First-principles data

When the etch step (*Si)2(*SiH)Si(OH) + HBr(g) → (*Si)2SiBr(OH) + *SiH2 (HBr breaking the Si-Si dimer bond) on Si(100)-(2×1) slab, one OH plus one H per dimer, every OH on the same row side (1.18 nm² cell) is calculated with RPBE//r²SCAN+rVV10 (remark: not checked against measurements), the adsorption energy before reaction (negative if bound) is -0.08 eV and the reaction energy (from the separated reactants to the product) is -0.24 eV.
When the ligand transfer F* + HCl → Cl* + HF, which hands Cl to a top Si atom (originally bonded to 3 O and 1 F) on α-cristobalite SiO2(101) with an F coverage of 4.9 nm⁻² (1.63 nm² cell) is calculated with ωB97M-V//r²SCAN+rVV10 (remark: not checked against measurements), the adsorption energy before reaction (negative if bound) is -0.20 eV, the reaction energy (from the separated reactants to the separated products) is 0.50 eV, the reaction energy (from the separated reactants to the adsorbed products, before desorption) is 0.30 eV and the desorption energy of the gaseous product is 0.20 eV.